Calculated properties

Compound; Space group; Case; Functional; Strain component in the direction normal to (0001) [%]
GeSi13; No. 160; (0001) plane strained biaxially by +2%; GGA-PBE; -0.765